Crystal	Symmetry	Case	Functional	Remark	Result
Na2LiCoH6	No. 164	-	DFT-PBEsol	-	lowest ω_opt(Γ) (< 0 if imaginary) 141.8 cm⁻¹
Mn4Co3Ni	No. 123	-	DFT-r2SCAN	-	lowest ω_opt(Γ) (< 0 if imaginary) 114.9 cm⁻¹
TaNO2F6	No. 12	-	SevenNet-l3i5+D3(BJ) (machine-learned potential)	doubtful: it relaxed to a cell whose proportions differ from the given one's by over 8%	lowest ω_opt(Γ) (< 0 if imaginary) 35.12 cm⁻¹
TiRu5Al4	No. 123	-	PET-OMat-S (machine-learned potential)	-	lowest ω_opt(Γ) (< 0 if imaginary) 76.95 cm⁻¹
ZnTlGaSe2Te2	C2	-	DFT-r2SCAN	-	lowest ω_opt(Γ) (< 0 if imaginary) 47.89 cm⁻¹
GaAl4P4Bi	No. 160	-	PET-OMAD-S (machine-learned potential)	-	lowest ω_opt(Γ) (< 0 if imaginary) 35.53 cm⁻¹
HgZnSeTe	No. 9	-	PET-OMAD-S (machine-learned potential)	-	lowest ω_opt(Γ) (< 0 if imaginary) 26.83 cm⁻¹
MgCd2ZnSe4	No. 111	-	DFT-PBEsol	-	lowest ω_opt(Γ) (< 0 if imaginary) 41.42 cm⁻¹
MgCu2SiS4	No. 121	-	DFT (LDA)	-	lowest ω_opt(Γ) (< 0 if imaginary) 77.82 cm⁻¹
Mo2Mn3Al	No. 65	-	PET-OMat-S (machine-learned potential)	-	lowest ω_opt(Γ) (< 0 if imaginary) 138.5 cm⁻¹
Ti4CuNi	P4/mmm	-	EAM (force field)	doubtful: it relaxed to a cell whose proportions differ from the given one's by over 8%	lowest ω_opt(Γ) (< 0 if imaginary) 114.3 cm⁻¹
InGa4PSb4	No. 82	-	MACE-MPA-0 (machine-learned potential)	-	lowest ω_opt(Γ) (< 0 if imaginary) 62.19 cm⁻¹
Fe4Co3Pt2	No. 44	-	EAM (force field)	-	lowest ω_opt(Γ) (< 0 if imaginary) 89.72 cm⁻¹
C2H5F6N2As	P21/c	-	PET-MAD-S 1.6+D3(BJ) (machine-learned potential)	-	lowest ω_opt(Γ) (< 0 if imaginary) 34.04 cm⁻¹
ZrRhPdPt	No. 47	-	PET-OMat-S (machine-learned potential)	-	lowest ω_opt(Γ) (< 0 if imaginary) 125.7 cm⁻¹
C10H12Br2CuN4O2	No. 2	at p = 1 GPa	rVV10	-	lowest ω_opt(Γ) (< 0 if imaginary) 44.68 cm⁻¹
Ca3Mg3In2Ga	No. 189	-	PET-OMAD-S (machine-learned potential)	-	lowest ω_opt(Γ) (< 0 if imaginary) 81.47 cm⁻¹
C16H6S6	No. 15	at p = 3 GPa	rVV10	-	lowest ω_opt(Γ) (< 0 if imaginary) 40.18 cm⁻¹
MgSbF5	Immm	-	DFT-PBEsol	-	lowest ω_opt(Γ) (< 0 if imaginary) -181.0 cm⁻¹; orientationally averaged electronic relative permittivity εr,∞ 2.676; polarization-averaged long-wavelength refractive index 1.636
Lu2Pd3ZnSi4	No. 115	-	DFT-HSE06	-	lowest ω_opt(Γ) (< 0 if imaginary) 69.69 cm⁻¹
CoCu2Al3	No. 164	-	MACE-MPA-0 (machine-learned potential)	-	lowest ω_opt(Γ) (< 0 if imaginary) 99.69 cm⁻¹
MnFe3Co2Ni2	No. 38	-	MACE-MPA-0 (machine-learned potential)	-	lowest ω_opt(Γ) (< 0 if imaginary) 114.5 cm⁻¹
Ti2TaVGe2	No. 71	-	MACE-MPA-0 (machine-learned potential)	-	lowest ω_opt(Γ) (< 0 if imaginary) 117.4 cm⁻¹
BaCdBiH	P4/nmm	-	DFT-PBEsol	-	lowest ω_opt(Γ) (< 0 if imaginary) 30.68 cm⁻¹